Computed values

Calculations on TbIBr2 (space group No. 12) with HSE06 hybrid DFT (remark: 4f levels left out) yield a calculated band gap of 4.11 eV. Calculations on Sr2LaPt (space group No. 129) with revTPSS yield an energy of formation of -0.48 eV/atom. Calculations on Pr2N (space group No. 166) with r2SCAN meta-GGA yield a density of 6.46 g/cm³, an energy above competing phases of 39 meV/atom and a states at Fermi level of 0.37 per eV per atom. Calculations on the Ga interstitial in CsPrSe2 (space group No. 166) with the study of a defect in HSE06 (with r²SCAN+rVV10's lattice and size correction) (remark: 4f levels left out) yield a defect's donor level by HSE06, below the conduction-band bottom of 0.29 eV and a defect's deepest level by HSE06, from the nearer band edge of 1.23 eV.